Computed values

formula & symmetry & system & method & interatomic distance for the most elongated W–W neighbor pair under 12.5% tensile strain [angstrom] & interatomic distance for the most elongated W–W neighbor pair under 15% tensile strain [angstrom] & interatomic distance for the most elongated W–W neighbor pair under 17.5% tensile strain [angstrom] \\
\hline
W & Im$\bar{3}$m, cubic & ordered alloy formed by replacing 1 out of every 16 W atoms with Be, uncharged W$_{15}$Be ordered cell, symmetry Pm-3m, pulled along [100] under uniaxial stress & r²SCAN & 3.540 & 3.587 & 3.629 \\